KNaReH9 (P-62m) was studied in r²SCAN+rVV10, where its magnetic moment per atom equals 0.00 μB per atom. beta-LuAlB4 was studied in DFT-r2SCAN, where its magnetic moment per atom equals 0.00 μB per atom. Within r²SCAN+U, BeCo2O4 (Fd-3m) is found to have a magnetic moment per atom of 0.00 μB per atom. AcCuPb (P63/mmc) was studied in DFT-PBEsol, where its magnetic moment per atom equals 0.00 μB per atom.